Simulation summary

Crystal; Symmetry; Case; Functional; Result
Zr5Se8; C2/m; -; r2SCAN; mean atomic volume 24.4 Å³/atom
Ti2GeC MAX phase; P63/mmc, no. 194; (10-10) slab; r2SCAN+rVV10; surface energy 2.10 J m-2
ZnNi2Sb; Fm-3m, no. 225; (111) slab, non-spin-polarized; r2SCAN; surface energy 0.92 J m-2
Mg17YK; R3m, no. 160; -; r2SCAN; "shear modulus 24 GPa; Young modulus 58 GPa"
KCdO3C3N3; Pnma, no. 62; -; r2SCAN+rVV10; mean atomic volume 14.9 Å³/atom
TaLi5O5; C2/m, no. 12; Rh-on-Ta substitution; r2SCAN, against HSE06's band edges; "EC − ED 4.16 eV; acceptor level position above Ev 2.09 eV; deepest defect level measured from the nearest band edge 2.13 eV; photon energy ħω_max at the maximum of the defect emission band 2.23 eV; classical barrier for nonradiative carrier capture 1.22 eV"
Ta2CuTe4; P21/m, no. 11; -; PBEsol; E_form -0.30 eV atom⁻¹
Th3AsN3; R3m; -; HSE06; magnetic moment 0.00 Bohr magnetons per atom